Computed values

Hg3Zn5Se8 (space group Pm), +1% biaxial strain in the (001) plane
functional: PBE
E$_{strain}$: 1.409 meV atom⁻¹
average in-plane stress (σ$_{xx}$ + σ$_{yy}$)/2 (tensile > 0): 0.889 GPa

gallium aluminum phosphide GaAl$_2$P$_3$ (space group Imm2, #44)
functional: PBE
computed minimum direct band gap: 1.918 eV

Ga3Al2Sb5 (space group R3m)
functional: PET-OMat-S (machine-learned potential)
volume per atom: 30.1 Å³/atom

NiAs-type MnSe (space group P63/mmc), +1% biaxial strain in the (0001) plane
functional: PBEsol
net magnetic moment μ: 0.00 μB per atom

Sr3ZrTi2O9 (space group P4/mmm), -1% biaxial strain in the (110) plane
functional: PBEsol
average electron effective mass: 0.61 m_0

tungsten molybdenum oxide WMo$_3$O$_{12}$ (space group Pm, #6), +1.8% shear strain between [100] and [001]
functional: rev-vdW-DF2
average electron effective mass: 0.89 m_0

niobium tungsten selenide NbW$_3$Se$_8$ (space group Pmm2, #25)
functional: PBE
DOS within ~0.4 eV of E$_F$: 0.255 states/eV per atom

Al$_3$PAs$_2$ (space group Imm2, #44)
functional: r2SCAN
volume per atom: 22.0 Å³/atom